DFT results

Compound & Symmetry & Case & Theory & Remark & Effective mass of electrons [m₀] & experiment \\
\hline
cubic BAs & F-43m & [110]–[001] shear strain: +2.25% & DFT (LDA) & doubtful & 0.29 & - \\
cubic ZrI₄ & P-43m & +2% (001) biaxial strain & rev-vdW-DF2 & doubtful & 1.88 & - \\
Ga2AlAs3 & P3m1 & +2.4% biaxial strain in the (0001) plane, other dimensions held & PBEsol+D3(BJ) & - & 0.04 & - \\
monoclinic ordered Sn₀.₅Ge₀.₅S₀.₂₅Se₀.₇₅ & Pm & - & vdW-DF-cx & - & 0.35 & - \\
YSc2GaN4 & Cm & - & DFT-PBEsol & doubtful & 0.32 & - \\
rhombohedral AsI₃ & R-3 & - & LAK & - & 0.68 & - \\
tetragonal AgSrAs & P4₂/mmc & - & DFT-PBEsol & - & 0.16 & - \\
orthorhombic ordered AlP₀.₅As₀.₂₅Sb₀.₂₅ & Pmm2 & at 3 GPa & GLLB-SC & - & 0.28 & - \\
rhombohedral AgAlO₂ & R3m & at 1.5 GPa & DFT (LDA) & - & 0.36 & - \\
trigonal ordered SnS₁.₇₅Se₀.₂₅ & P3m1 & - & PBE+D3(BJ) & - & 0.35 & - \\
tetragonal ordered CaHf₀.₅Zr₀.₅O₃ & P4/mmm & - & DFT (r2SCAN) & - & 0.53 & - \\
trigonal MgCd₄ZnS₆ & P3m1 & +1.2% (10-10) biaxial strain & vdW-DF2 & - & 0.16 & - \\
SnO2 & P3221 & - & LAK & - & 0.33 & SnO2 (P42/mnm): electron mass = 0.3 m_e (density-of-states) \\
rhombohedral Cd₆Se₅Te & R3 & +2% axial strain in the [0001] direction & DFT-PBEsol & - & 0.05 & - \\
SnSi4C5 & P3m1 & +1.5% uniaxial strain along [11-20] & PBE+D3(BJ) & - & 0.41 & - \\
KScHf2O6 & Amm2 & - & DFT-PBEsol & doubtful & 1.86 & - \\
LiTaO3 & C2/c & -1% biaxial strain in the (100) plane & DFT-PBE & doubtful & 2.38 & - \\
tetragonal ordered Hf₀.₇₅Zr₀.₂₅O₂ & P-4m2 & - & RPBE & - & 1.08 & - \\
BiSbSe₃ & - & 2D form, isotropic in-plane strain of +0.75% & r2SCAN+D4 & - & 0.13 & - \\
monoclinic ZnSnO₂ & P2₁/m & - & DFT (LDA) & - & 0.36 & - \\
orthorhombic ordered Sn₀.₂₅Ge₀.₂₅Si₀.₅O₂ & Pmmm & +1.6% axial strain in the [010] direction & DFT (LDA) & - & 0.29 & - \\
monoclinic ordered Ge₀.₃₁₂₅Si₀.₆₈₇₅ & Pm & +0.5% (001) biaxial strain & GFN1-xTB (tight binding) & doubtful & 0.47 & - \\
T1-phase NaNbO₃ & Cmcm & -3% (001) biaxial strain & DFT-PBEsol & - & 0.43 & - \\
GaAlSb2 & R3m & -1.5% uniaxial strain along [11-20] & DFT-PBEsol & doubtful: the gap is so narrow that the bands may be inverted & 0.03 & - \\